With PBEsol, we obtain for SrCaNBr (P63mc) an atomic volume of 21.7 Å^3/atom. Calculations on Mn₆Bi₃SeS₂ (C2/m, No. 12) with PBEsol yield an atomic volume of 17.9 Å^3/atom. Calculations on Bi₂SSeCl₂ (Cm, No. 8) with MACE-MPA-0+D3(BJ) (machine-learned potential) yield an atomic volume of 29.1 Å^3/atom. Calculations on CuAl₂SeTe₃ (P1, No. 1) with r²SCAN yield an atomic volume of 28.2 Å^3/atom. Calculations on RbRhF6 (R-3m) with r2SCAN+rVV10 yield an atomic volume of 15.4 Å^3/atom. Calculations on Al4As2PSb (I-4) with HSE06 yield an atomic volume of 23.7 Å^3/atom. With PET-OMAD-S (machine-learned potential), we obtain for Nb₈CuAg₃ intermetallic (I4mm, No. 107) an atomic volume of 16.9 Å^3/atom. With LDA, we obtain for TiCu2Al3 (Pm) an atomic volume of 13.7 Å^3/atom. Calculations on iridium silicide (Ir₂Si₃) (P6₃/mmc, No. 194) with OFR2 yield an atomic volume of 15.2 Å^3/atom. Calculations on Ca₂Co₃Cu intermetallic (R3̄m, No. 166) with HSE06 yield an atomic volume of 17.8 Å^3/atom. With HSE06, we obtain for TiIr₅ intermetallic (Cmmm, No. 65) an atomic volume of 14.1 Å^3/atom. Calculations on cesium rubidium iodide (CsRb₂I₃) (P3̄m1, No. 164) with PBEsol0 yield an atomic volume of 50.9 Å^3/atom.